Simulation summary

Ga3Se3S (space group R-3m) / DFT-PBEsol / average volume per atom 21.4 Å³ per atom